Simulation summary

r²SCAN run on ZrSe (#194) finished: states at the Fermi level = 0.36 per eV per atom
r²SCAN run on GdThB8 (Cmmm) finished: resistivity times mean free path along worst axis = 37.6 ×10⁻¹⁶ Ω m²
r²SCAN run on Ba2ZnAlF9 (#62) finished: mean Bader basin volume (Ba) = 23.2 Å³, mean Bader basin volume (Zn) = 8.5 Å³, mean Bader basin volume (Al) = 3.0 Å³, mean Bader basin volume (F) = 13.6 Å³
r²SCAN run on MoGa2 (#63) finished: colour CIELAB (L*) = 72, colour CIELAB (a*) = 1, colour CIELAB (b*) = -4, colour CIELAB (C*) = 4
r²SCAN run on CaMgGa2 (#62) finished: wavelength (dip in reflectance) = 520 nm, reflectance (dip in reflectance) = 49 %
r²SCAN run on scheelite-type HoVO4 (remark: 4f levels left out) finished: energy above hull = 22 meV/atom, density = 6.68 g/cm³
r²SCAN run on Y2Zn7Ga (#115) finished: interband ε2 (0.5 eV) = 50, interband ε2 (0.75 eV) = 43, interband ε2 (1 eV) = 22, interband ε2 (1.25 eV) = 21, interband ε2 (1.5 eV) = 15, interband ε2 (2 eV) = 11
r²SCAN run on Sc2MnIr5B2 (#127) finished: formation energy = -0.9 eV per atom